Calculated properties

| crystal | space group | functional | remark | result |
|---|---|---|---|---|
| Mg2CdZn3 | P63/mmc | r²SCAN | - | α_sol (flat surface) 22 %; −ε1/ε2 at 300 nm 2.84; power reflection coefficient at 300 nm 82 %; luminous transmittance in daylight (10 nm film) 11 %; 300 nm reflectivity contrast between light polarizations 2 points |
| Li5NBr2 | Immm, no. 71 | r²SCAN | without LO-TO splitting | ω_max(Γ) 652 cm⁻¹ |
| YZnAsO | R-3m | r²SCAN | - | mass density 5.85 g/cm3; signed distance to the hull of all other phases (positive above) 10 meV atom⁻¹; cohesive energy 4.85 eV per atom |
| Cs3BN2 | Immm, no. 71 | r²SCAN+rVV10 | - | mass density 4.87 g/cm3; cohesive energy 3.60 eV per atom |